First-principles data

r2SCAN meta-GGA run on MgCu2TiTe4 [I-42m, no. 121] finished: density = 5.127 g/cm3, average nearest-neighbor distance ⟨dNN⟩ = 2.625 Å, a-axis lattice constant = 6.159 Å, c lattice constant = 12.12 Å, average nearest-neighbor distance at the 4-coordinate Ti site = 2.634 Å
DFT (PBEsol) run on ScMn2Ga5 [I4/mmm, no. 139], collinear AFM, moments changing sign from one (101) plane to the next finished: density = 7.029 g/cm3, average nearest-neighbor distance ⟨dNN⟩ = 2.585 Å
DFT (PBEsol) run on La2Ir4Si4ON [P4/mmm, no. 123] finished: density = 10.34 g/cm3, average nearest-neighbor distance ⟨dNN⟩ = 2.113 Å, a-axis lattice constant = 4.051 Å, c lattice constant = 11.63 Å, average nearest-neighbor distance at the 4-coordinate Ir site = 2.348 Å
HSE06 hybrid DFT run on Au3VSSe3 [R3m, no. 160] finished: density = 6.986 g/cm3, average nearest-neighbor distance ⟨dNN⟩ = 2.373 Å, a-axis lattice constant = 8.394 Å, c lattice constant = 10.64 Å, average nearest-neighbor distance at the 4-coordinate Au site = 2.531 Å
r2SCAN meta-GGA run on GaAsO4 [C2/m, no. 12] finished: density = 5.269 g/cm3, average nearest-neighbor distance ⟨dNN⟩ = 1.788 Å, a-axis lattice constant = 11.51 Å, lattice parameter b = 3.665 Å, c lattice constant = 6.500 Å, cell angle beta (conventional cell) = 106.4 deg; vs lab value: GaAsO4 (hexagonal, P3121): density 4.2 g/cm³
DFT (PBEsol) run on Cu5Pt3 [P4/mmm, no. 123] finished: density = 14.59 g/cm3, average nearest-neighbor distance ⟨dNN⟩ = 2.587 Å, a-axis lattice constant = 5.372 Å, c lattice constant = 3.561 Å, average nearest-neighbor distance at the 12-coordinate Cu site = 2.627 Å
r2SCAN meta-GGA run on Mo3Ir2NiSi3 [P3m1, no. 156] finished: density = 9.463 g/cm3, average nearest-neighbor distance ⟨dNN⟩ = 2.450 Å, a-axis lattice constant = 3.928 Å, c lattice constant = 10.71 Å, average nearest-neighbor distance at the 8-coordinate Ir site = 2.560 Å
r2SCAN+D3(BJ) run on W3TiS7Te [P3m1, no. 156] finished: density = 6.925 g/cm3, average nearest-neighbor distance ⟨dNN⟩ = 2.439 Å, a-axis lattice constant = 3.247 Å, c lattice constant = 24.99 Å, average nearest-neighbor distance at the 6-coordinate Ti site = 2.409 Å
r2SCAN meta-GGA run on CdSnHg4Zn2Te8 [Cm, no. 8] finished: density = 6.782 g/cm3, average nearest-neighbor distance ⟨dNN⟩ = 2.775 Å, a-axis lattice constant = 30.92 Å, lattice parameter b = 4.532 Å, c lattice constant = 7.709 Å, cell angle beta (conventional cell) = 97.92 deg
DFT (PBEsol) run on MnAlPb [P4/nmm, no. 129] finished: density = 8.823 g/cm3, average nearest-neighbor distance ⟨dNN⟩ = 2.655 Å, a-axis lattice constant = 4.131 Å, c lattice constant = 6.376 Å, average nearest-neighbor distance at the 9-coordinate Pb site = 2.920 Å
r2SCAN meta-GGA run on Hf6RhGa2 [P-62m, no. 189] finished: density = 12.42 g/cm3, average nearest-neighbor distance ⟨dNN⟩ = 2.784 Å, a-axis lattice constant = 7.809 Å, c lattice constant = 3.324 Å, average nearest-neighbor distance at the 9-coordinate Ga site = 2.911 Å
r2SCAN meta-GGA run on fcc Fe [Fm-3m, no. 225], -0.5% uniaxial deformation along [110] finished: density = 7.546 g/cm3, average nearest-neighbor distance ⟨dNN⟩ = 2.448 Å, maximum first-shell Fe–neighbour separation r_max = 2.640 Å, average strain perpendicular to the loading direction = 1.086 %; vs lab value: unstrained Fe (γ, fcc, Fm-3m): density 7.65 g/cm³ (high-temperature phase)